Computed values

## gaseous RhBr(CO)⁺, doublet, cation of: bromo(carbonyl)rhodium
ωB97X-D3(BJ) results
Hirshfeld charge of the rhodium atom: 0.74 e
Hirshfeld charge of the bromine atom: 0.04 e
carbonyl ligand Hirshfeld charge q(CO): 0.22 e
net Hirshfeld spin population at the Rh site: 1.02
net Hirshfeld spin population at the Br site: -0.04
Hirshfeld spin population of the CO ligand: 0.02

## α-PbO2-type TiO2 with 1 C for Ti in 8 formula units, stress-free, space group P1
r2SCAN+rVV10 results
remark: not checked against measurements; the α-PbO2-type cell's phonons weren't tested
shortest lattice parameter: 4.599 Å
median of the lattice constants a, b and c: 4.886 Å
longest lattice parameter: 5.498 Å
V_cell/Z: 30.88 Å³
largest deviation of an atom from its ideal position: 1.17 Å